First-principles data

With DFT-PBE, we obtain for Zr2W3Ti3Si8 (Pmm2) (+0.5% uniaxial strain along [001]) a lattice constant a of 3.131 Å, a unit-cell edge length b of 8.061 Å, a c lattice constant of 10.04 Å, a calculated density of 7.221 g/cc, an average nearest-neighbor distance of 2.624 Å and a shortest center-to-vertex distance in the Si coordination polyhedron of 2.595 Å. Calculations on V3Na2RbO9 (P-1) with PBE+U yield a lattice constant a of 7.072 Å, a unit-cell edge length b of 7.304 Å and a c lattice constant of 10.20 Å. With DFT-r2SCAN, we obtain for AlB2-type LuB2 (-1.5% isotropic strain within the (0001) plane) a lattice constant a of 3.188 Å, a c lattice constant of 3.723 Å, a calculated density of 9.965 g/cc, an average nearest-neighbor distance of 2.099 Å, a shortest center-to-vertex distance in the B coordination polyhedron of 1.840 Å and a distance from B to its farthest first-shell neighbor of 1.840 Å. Measurements on unstrained LuB2 (hexagonal, P6/mmm) find a = 3.246, c = 3.704 Å and a density of 9.76 g/cm³. Calculations on ordered IrNi3Ge0.5Si3.5 (Pm) (+0.5% isotropic strain within the (001) plane) with DFT-r2SCAN yield a lattice constant a of 5.223 Å, a unit-cell edge length b of 3.430 Å, a c lattice constant of 11.46 Å, a calculated density of 8.133 g/cc, an average nearest-neighbor distance of 2.313 Å and a shortest center-to-vertex distance in the Ir coordination polyhedron of 2.334 Å. With DFT-r2SCAN, we obtain for AlWN2 (P3m1) (-1.2% isotropic strain within the (0001) plane) a lattice constant a of 2.942 Å, a c lattice constant of 5.812 Å, a calculated density of 9.101 g/cc, an average nearest-neighbor distance of 1.888 Å, a shortest center-to-vertex distance in the Al coordination polyhedron of 1.827 Å and a distance from Al to its farthest first-shell neighbor of 1.863 Å. Calculations on graphite (C) (P63/mmc) (-1% isotropic strain within the (0001) plane) with r²SCAN+rVV10 yield a lattice constant a of 2.433 Å, a c lattice constant of 6.656 Å, a calculated density of 2.339 g/cc, an average nearest-neighbor distance of 1.405 Å, a shortest center-to-vertex distance in the C coordination polyhedron of 1.405 Å and a distance from C to its farthest first-shell neighbor of 1.405 Å. Measurements on unstrained C (2H-graphite, P63/mmc) find a = 2.47, c = 6.724 Å. Measurements on unstrained C (hexagonal (graphite), P63/mmc) find a density of 2.25 g/cm³. Calculations on CsK2Ni2F9 (P63/mmc) with PBE+U yield a lattice constant a of 6.110 Å and a c lattice constant of 14.49 Å. With PBE+D3(BJ), we obtain for MoSnS4 (Cm) (uniaxially strained by +1.6% along [010]) a lattice constant a of 11.36 Å, a unit-cell edge length b of 3.408 Å, a c lattice constant of 6.228 Å, a calculated density of 4.801 g/cc, an average nearest-neighbor distance of 2.441 Å and a shortest center-to-vertex distance in the Mo coordination polyhedron of 2.368 Å.